First-principles data

- ZrHfGe2O8 (Pmm2): PBE+D3(BJ) mean atomic volume 11 Å3/atom
- NiCoBi2O6 (P4mm): SevenNet-0 (machine-learned potential) mean atomic volume 13 Å3/atom
- Ga3AlP4 (Amm2): PBEsol mean atomic volume 20 Å3/atom
- Al2In4P3Sb3 (P3m1): PET-OMAD-S (machine-learned potential) mean atomic volume 28 Å3/atom